DFT results

- Mg-substituted polar orthorhombic HfO2 with Mg on 3.12% of cation sites and 1.56% of the O sites vacant to compensate it, (001)-oriented film, ε = -2% (biaxial), one Hf31MgO63 special quasirandom structure, monodomain, x1 along the long cell axis, x3 along P referenced to fluorite: GGA-PBEsol (remark: not checked against measurements) stiffness coefficient C44 88 GPa, stiffness coefficient C55 95 GPa, stiffness coefficient C66 138 GPa
- Ti-doped polar orthorhombic ZrO2 (Pca2₁) with Ti on 6.25% of cation sites, (001)-oriented film, ε = -3% (biaxial), one Zr30Ti2O64 special quasirandom structure, monodomain, x1 along the long cell axis, x3 along P referenced to fluorite: r²SCAN (remark: not checked against measurements) stiffness coefficient C44 89 GPa, stiffness coefficient C55 99 GPa, stiffness coefficient C66 149 GPa
- Gd-substituted polar orthorhombic ZrO2 with Gd on 12.5% of cation sites and 3.12% of the O sites vacant to compensate it, (111)-oriented film, ε = 0% (biaxial), one Zr28Gd4O62 special quasirandom structure, monodomain, x1 along the long cell axis, x3 along P referenced to fluorite: r²SCAN (remark: not checked against measurements; a more distorted form of the stress-free polar phase is lower) stiffness coefficient C44 68 GPa, stiffness coefficient C55 62 GPa, stiffness coefficient C66 93 GPa
- polar orthorhombic (Pca21) ZrO2 with Y on 6.25% of the cation sites and compensating vacancies on 1.56% of the O sites, (001) film at +3% biaxial strain, one quasi-random Zr30Y2O63 cell, single domain, axis 1 the long one and 3 along the polarization as counted from fluorite: GGA-PBEsol (remark: not checked against measurements) stiffness coefficient C44 68 GPa, stiffness coefficient C55 37 GPa, stiffness coefficient C66 71 GPa